revTPSS gives wakefieldite (CeVO4) a spin moment of Ce of 0.75 μB.
rVV10 gives filled skutterudite CeOs4P12 a spin moment of Ce of 0.00 μB.
PBE predicts that CeB4 [P4/mbm] has a spin moment of Ce of 0.00 μB.
optB88-vdW gives CeB6 [Pm-3m] a spin moment of Ce of 0.83 μB. Measurements on it find an ordered moment of 0.7 μB (CaB6 type, for Ce, 1.3 K).